Calculated properties

[r2SCAN] LaMn2GeSi (I4mm): net magnetization = 0.00 μB/atom
[r2SCAN] U2CaN4 (P4/mmm, no. 123): theoretical density = 8.99 g/cc, cohesive energy = 5.74 eV/atom
[PBE] HfLi2F6 (P-31m, no. 162): theoretical density = 4.91 g/cc, E_compound − E_competing phases = -50 meV per atom, cohesive energy = 5.28 eV/atom
[r2SCAN+U] UAl2O6 (P-31m, no. 162): theoretical direct band gap = 1.91 eV